monoclinic RhCoSb6 [C2/m] was studied in r2SCAN, where its zz component of the Co electric-field-gradient tensor in its principal axis system equals -1.86 ×10²¹ V/m², its (Vxx − Vyy)/Vzz at the Co site equals 0.46, its magnitude of e²qQ/h at the Co site equals 18.9 MHz, its Co NQR frequency ν_NQR (highest line) equals 3.96 MHz, its zz component of the Rh electric-field-gradient tensor in its principal axis system equals -2.49 ×10²¹ V/m² and its (Vxx − Vyy)/Vzz at the Rh site equals 0.39.
Li3Pt2Ge2 [R-3m] was studied in r2SCAN, where its unscreened Drude plasma energy equals 6.26 eV, its lowest bare plasma energy over all polarisations equals 3.47 eV, its energy of the lowest plasmon mode equals 16.29 eV, its −Re(ε)/Im(ε) at a wavelength of 633 nm equals 0.52, its solar-weighted absorptance of an optically thick sample equals 37 % and its visible transmittance T_vis at a film thickness of 10 nm equals 39 %.
Within r2SCAN+U shifted to the HSE06 gap, monoclinic In2CeNaCl6 [C2/m] is found to have an index of refraction for b-polarized light (589 nm) of 1.81, a refractive index na at 589 nm of 1.81 and a refractive index along c* at a wavelength of 589 nm of 1.83.
Within HSE06, monoclinic NpPaK2Se4 [P2/m] is found to have a computed spin-resolved band gap (one channel) of 3.22 eV.
Within r2SCAN, tetragonal Cu2HoSi2 [I4/mmm] is found to have a real part of the relative permittivity at 633 nm of -0.21 and an Im(ε) at 633 nm of 20.
Within r2SCAN, tetragonal BiTi2Sc2Sb [I4mm] is found to have a magnitude of e²qQ/h at the Bi site of 56.7 MHz, a Bi NQR frequency ν_NQR (highest line) of 9.24 MHz, a zz component of the Sb electric-field-gradient tensor in its principal axis system of -0.61 ×10²¹ V/m², a (Vxx − Vyy)/Vzz at the Sb site of 0.89, a magnitude of e²qQ/h at the Sb site of 7.98 MHz and a Sb NQR frequency ν_NQR (highest line) of 2.15 MHz.
monoclinic IrSc2Na3O6 [C2/m] was studied in r2SCAN, where its mean Na Bader volume equals 7.7 Å3, its mean Sc Bader volume equals 8.2 Å3, its mean Ir Bader volume equals 14.4 Å3 and its mean O Bader volume equals 13.6 Å3.
Cu2MnSnTe4 [I-42m] was studied in r2SCAN+rVV10, where its density-of-states mass of conduction electrons equals 0.20 m_0, its conduction band effective density of states Nc at 300 K equals 2.2e+18 cm^-3, its energy separation to the next conduction band of the same spin equals 0.90 eV, its hole effective mass mp* equals 0.66 m_0, its density-of-states mass md* for holes equals 1.0 m_0 and its valence band effective density of states Nv at 300 K equals 2.6e+19 cm^-3.
tetragonal NiYSb2 [P4/nmm] was studied in r2SCAN, where its computed band gap equals 0.00 eV.
orthorhombic Au8Ag4Sb [Pmm2] was studied in r2SCAN, where its Ag 4d orbital occupancy per atom equals 9.9, its occupied Ag 4d band center relative to the Fermi level equals -4.55 eV, its Au 5d orbital occupancy per atom equals 9.8, its occupied Au 5d band center relative to the Fermi level equals -4.23 eV, its Sb 5s orbital occupancy per atom equals 1.8 and its occupied Sb 5s band center relative to the Fermi level equals -9.37 eV.
orthorhombic PaCrO4 [Pbcn] was studied in r2SCAN+U, where its spacing between the uppermost valence band and the next one of like spin equals 0.00 eV.
Within r2SCAN+rVV10, C4H12CuN2O4 [P21/c] is found to have a mean N Bader volume of 14.8 Å3, a mean H Bader volume of 4.4 Å3, a mean Cu Bader volume of 11.4 Å3, a mean C Bader volume of 7.4 Å3 and a mean O Bader volume of 15.3 Å3.
MgRh6Ga5 [Immm] was studied in r2SCAN, where its formation energy equals -0.77 eV atom⁻¹.
Within r2SCAN, hexagonal Ni6CrTi [P-6m2] is found to have a shear modulus of 87.0 GPa, a Young's modulus of 229 GPa, a lateral contraction ratio ν of 0.31, a crystallographic density Dx of 8.39 g cm⁻³, a bulk modulus B of 204 GPa and an AU of 0.31.
Within r2SCAN+rVV10, monoclinic SnHg2S [P2_1/m] is found to have a Hg 5d orbital occupancy per atom of 10, an occupied Hg 5d band center relative to the Fermi level of -7.23 eV, a Sn 5s orbital occupancy per atom of 1.8, an occupied Sn 5s band center relative to the Fermi level of -6.30 eV, a Sn 5p orbital occupancy per atom of 1.9 and a S 3p orbital occupancy per atom of 4.6.
monoclinic CeNa2Rb2S4 [C2/m] was studied in r2SCAN+rVV10, where its mh* (∥ b) equals 2.6 m_0, its hole effective mass at 2 degrees from the crystallographic a direction equals 3.4 m_0 and its hole effective mass at 2° from the c* axis equals 36 m_0.
Within r2SCAN, hexagonal AgMgDy [P-62m] is found to have a Dy 5d orbital occupancy per atom of 2.3, an occupied Dy 5d band center relative to the Fermi level of -1.62 eV, an Ag 4d orbital occupancy per atom of 9.8 and an occupied Ag 4d band center relative to the Fermi level of -5.41 eV.
Within r2SCAN+U, monoclinic Mn2ZnCuBa2F14 [C2/c] is found to have an avg. Bader charge (Ba) of 1.76 e, an avg. Bader charge (Cu) of 1.44 e, an avg. Bader charge (Zn) of 1.55 e, an avg. Bader charge (Mn) of 2.03 e and an avg. Bader charge (F) of -0.76 e.
Within r2SCAN+U, trigonal TaUCaO6 [P-31c] is found to have a magnetization of 0.090 T.
Within r2SCAN, Pd8Bi2As [C2/m] is found to have an average interband ε₂ between 800 and 2500 nm of 41.
monoclinic TiU2Rb3Se6 [C2/m] was studied in HSE06, where its computed smallest direct gap equals 0.52 eV.
Within r2SCAN+rVV10, Ra3SeS2 [P-3m1] is found to have an energy above the ground-state hull of 3 meV/atom, a cohesive energy of the solid of 4.59 eV atom⁻¹, a crystallographic density Dx of 6.16 g cm⁻³ and a SOC-corrected formation energy of -2.273 eV atom⁻¹.
BaAg2Bi2 [P21/m] was studied in r2SCAN+rVV10, where its Ba 5p orbital occupancy per atom equals 6.0, its occupied Ba 5p band center relative to the Fermi level equals -13.94 eV, its Ag 4d orbital occupancy per atom equals 9.9, its occupied Ag 4d band center relative to the Fermi level equals -4.81 eV, its Bi 6s orbital occupancy per atom equals 1.9 and its occupied Bi 6s band center relative to the Fermi level equals -10.92 eV.
Within r2SCAN, orthorhombic CuHfGe [Pnma] is found to have a perceptual lightness L* of 76, an a* of -4, a CIELAB yellow-blue coordinate b* of 4 and a CIELAB chroma C* of 5.
triclinic C15H13Cl3N4O3S [P-1] was studied in r2SCAN+rVV10, where its mean atomic volume equals 11.4 Å³ per atom.
Within r2SCAN+rVV10, C6H2PO2F5 [P21] is found to have an energy above the ground-state hull of 462 meV/atom, a cohesive energy of the solid of 4.99 eV atom⁻¹ and a crystallographic density Dx of 2.09 g cm⁻³.
orthorhombic ZnAu2Sr [Pnma] was studied in r2SCAN, where its mean Sr Bader volume equals 18.6 Å3, its mean Au Bader volume equals 26.9 Å3 and its mean Zn Bader volume equals 14.8 Å3.
cubic PdFr2Br6 [Fm-3m] was studied in r2SCAN+rVV10, where its energy above the ground-state hull equals 0.0 meV/atom, its crystallographic density Dx equals 5.58 g cm⁻³ and its SOC-corrected formation energy equals -1.160 eV atom⁻¹.
cubic GaMnCrNb [F-43m] was studied in r2SCAN, where its closest Cr–Ga contact distance equals 2.62 Å, its closest Mn–Ga contact distance equals 2.62 Å and its closest Nb–Cr contact distance equals 2.62 Å.
orthorhombic K2MoO6P [Fmm2] was studied in r2SCAN+U, where its avg. Bader charge (K) equals 0.87 e, its avg. Bader charge (Mo) equals 2.58 e, its avg. Bader charge (P) equals 3.87 e and its avg. Bader charge (O) equals -1.37 e.
Within r2SCAN+U shifted to the HSE06 gap, cubic CoZnAc2O6 [Fm-3m] is found to have an absorption coefficient at 589 nm from direct transitions of 0.00 per μm and an ideal solar conversion efficiency of a 0.5 micron thick PV cell without phonon-assisted absorption of 5.5 %.
BaCdSbF [P4/nmm] was studied in r2SCAN+rVV10, where its bandgap pressure coefficient αP equals -16.7 meV/GPa, its computed V(dE_g/dV) equals 0.74 eV, its computed aV (lowest direct gap) equals 0.74 eV and its bulk modulus B equals 44.0 GPa.